GdCdSbO (P4/nmm, No. 129) / DFT (r2SCAN) / V/N: 21.6 Å3/atom